Calculated properties

Crystal & Space group & System & Method & Remark & γ$_{surf}$ [J/m^2] \\
\hline
LaCu2InO4 & P-3m1 & (11-20) surface, 5.4 Å film & DFT-r2SCAN & - & 0.77 \\
CoFeCaC$_2$ & I$\bar{4}$m2 & (100)-oriented surface, d$_{slab}$ = 10.2 Å & DFT (LDA) & doubtful: it includes the strain energy of another functional's geometry & 2.57 \\
cadmium metagermanate & C2/c & (001)-oriented surface, d$_{slab}$ = 5.3 Å & DFT-PBEsol & - & 0.77 \\
SnZnRhIr & F$\bar{4}$3m & (110)-oriented surface, d$_{slab}$ = 11.0 Å & HSEsol & doubtful: it includes the strain energy of another functional's geometry & 1.52 \\
Cu$_2$Pd & I4/mmm & (001)-oriented surface, d$_{slab}$ = 8.9 Å & PET-OMAD-S (machine-learned potential) & - & 1.93 \\
InV$_2$ & I4/mmm & (110)-oriented surface, d$_{slab}$ = 11.2 Å & DFT-r2SCAN & - & 1.97 \\
GaMgNO & Pca2$_1$ & (100)-oriented surface, d$_{slab}$ = 14.0 Å & DFT (LDA) & doubtful: it includes the strain energy of another functional's geometry & 1.72 \\
V5Cu & Cmmm & (010) surface, 18.0 Å film & DFT-HSE06 & doubtful: it includes the strain energy of another functional's geometry & 3.27 \\
Mn$_4$CrNb$_5$ & P4/mmm & (110)-oriented surface, d$_{slab}$ = 8.6 Å & r2SCAN+rVV10 & doubtful: it includes the strain energy of another functional's geometry & 2.63 \\
InBiSe$_3$ & Pnma & (100)-oriented surface, d$_{slab}$ = 9.8 Å & PBEsol+D3(BJ) & doubtful: it includes the strain energy of another functional's geometry & 0.78 \\
TiV2Ir & Ama2 & (110) surface, 3.9 Å film & vdW-DF-C09 & doubtful: it includes the strain energy of another functional's geometry & 3.10 \\
ordered Sb$_2$Se$_{0.5}$Te$_{2.5}$ & Imm2 & (010)-oriented surface, d$_{slab}$ = 12.3 Å & SG4 & doubtful: it includes the strain energy of another functional's geometry & 0.09 \\